Calculated properties

A surface Ir atom (bonded to H and 9 Ir, and to Si of the adsorbate; 0.2 Å above the adsorbate-free surface's top heavy atom) beside reacted SiH2 (split into SiH (on Ir) and H (on Ir)) on clean (111) surface of iridium (adsorbate coverage of 0.98 per nm²) was studied in r2SCAN ΔSCF on r2SCAN+rVV10 geometries (remark: its lab check passed, but had no case like this; other products may be lower), where its E_B(Ir 4f7/2) (E_F = 0, calibrated to one experimental line) equals 60.74 eV, its XPS chemical shift of Ir 4f7/2 from the substrate component equals -0.07 eV, its initial-state component of the Ir 4f7/2 binding energy shift with respect to the substrate line equals -0.32 eV and its final-state contribution to the Ir 4f7/2 core-level shift relative to the substrate peak equals 0.25 eV.